Within MACE-MPA-0 (machine-learned potential), Cu5Al (space group P2/m, #10) is found to have an atomic volume of 12.4 Å^3/atom.